Simulation summary

According to TASK, an O vacancy near the interface of amorphous Al2O3 on bixbyite In2O3(001) (0.0 Å into the amorphous Al2O3 from interface 2) (remark: one site in one model; shallow levels aren't counted; the defect moves or rebonds away from this site; includes a wider rearrangement of the stack; a lower structure may be missing) has a stable charge with the Fermi level at the VBM of bixbyite In2O3 of 2 e and a stable charge with the Fermi level at the CBM of bixbyite In2O3 of 0.00 e.